DFT results

amorphous indium-gallium oxide (1:2 In:Ga), Ga atom (bonded to 4 O; 3.95 Å from the defect) at an O vacancy (charge 0; the missing O was bonded to 2 In and 2 Ga; nearest metals Ga at 1.5 Å, In at 1.8 Å, In at 2.2 Å, Ga at 2.5 Å and Ga at 3.7 Å)
functional: r²SCAN
remark: such values missed their lab check; a learned potential made the glass; the sign means little, as η is near 1
⁷¹Ga NMR quadrupolar coupling parameter C_Q: 24.1 MHz
quadrupolar asymmetry parameter ηQ: 0.99

amorphous indium-gallium oxide (1:5 In:Ga), Ga atom (bonded to 4 O; 3.15 Å from the defect) at interstitial H (charge -1; as H on metal; nearest metals Ga at 1.5 Å, In at 2.5 Å, Ga at 2.8 Å, Ga at 2.9 Å and Ga at 3.2 Å)
functional: HSE06 on r2SCAN geometries
remark: such values missed their lab check; a learned potential made the glass; usually not the lowest form at this charge
⁷¹Ga NMR quadrupolar coupling parameter C_Q: 21.4 MHz

amorphous gallium-zinc oxide (5:1 Ga:Zn), Ga atom (bonded to 4 O and 1 H; to 6 O without the defect; 2.13 Å from the defect) at an O vacancy holding one H (charge +1; as H on metal; the missing O was bonded to 3 Ga; nearest metals Ga at 1.8 Å, Ga at 2.3 Å, Ga at 3.1 Å, Zn at 3.1 Å and Ga at 3.5 Å)
functional: LAK on r2SCAN geometries
remark: such values missed their lab check; a learned potential made the glass; the sign means little, as η is near 1
⁷¹Ga NMR quadrupolar coupling parameter C_Q: 16.8 MHz

amorphous gallium-zinc oxide (2:1 Ga:Zn), Ga atom (bonded to 5 O; 3.56 Å from the defect) at an O vacancy (charge +2; the missing O was bonded to 2 Ga and 2 Zn; nearest metals Ga at 2.1 Å, Zn at 2.2 Å, Ga at 2.4 Å, Ga at 3.5 Å and Zn at 3.5 Å)
functional: LAK on r2SCAN geometries
remark: such values missed their lab check; a learned potential made the glass; includes a lasting rearrangement of the glass
⁷¹Ga NMR quadrupolar coupling parameter C_Q: -4.9 MHz